Computed values

Q: What does PBEsol+SOC give for Ag2CoNiAl4 (space group P4mm)?
A: The total magnetic moment per atom is 0.06 μB per atom.

Task: estimate the PET-OMat-S (machine-learned potential) result for ScRuAl5 (space group P4/mmm).
Answer: elastic stiffness constant C44 74.32 GPa, polycrystalline Poisson's ratio ν (Hill average) 0.247, polycrystalline longitudinal sound velocity 6.805 km s⁻¹, speed of sound (shear waves, polycrystal) 3.947 km s⁻¹ and Debye temperature Θ_D from the average sound velocity 505.0 K

Measurements on GaSe (phase not stated) find a formation enthalpy of -38 kcal/mol (298 K).
Q: What does PET-OMat-S (machine-learned potential) give for GaSe (gallium selenide) (space group F-43m)?
A: The E_f is -0.23 eV atom⁻¹.

Task: estimate the PET-MAD-S 1.6 (machine-learned potential) result for Hg4Cu3 (space group I4/mmm) (remark: without LO-TO splitting).
Answer: highest Γ-point phonon frequency 184 cm^-1

Q: What does GAM give for GeC (germanium carbide) (space group P-6m2)?
A: The E_f is 1.78 eV atom⁻¹.

Q: What does SCAN+rVV10 give for C2Cl4N3P (space group Cmcm) (+1% (001) biaxial strain, out-of-plane dimension fixed) (remark: doubtful)?
A: The m_e* is 5.24 mₑ.

Q: What does PBEsol give for CuAgHgSiSe2Te2 (space group C2)?
A: The E_f is -0.15 eV atom⁻¹.

Task: estimate the r2SCAN result for Cs4Au2SbP (space group Amm2).
Answer: V/N 39.0 Å3/atom